Simulation summary

formula  system  method  slab deformation energy [eV]  distortion energy of the adsorbate, E_dist,ads [eV]  adsorbate-slab interaction energy, excluding deformation energies [eV]  E_ads,nl (nonlocal dispersion part of the adsorption energy) [eV]
(3-aminopropyl)triethoxysilane adsorbed on bare Cu(111)  coverage 0.67 per nm², intact  r2SCAN+rVV10  0.10  0.12  -2.07  -0.85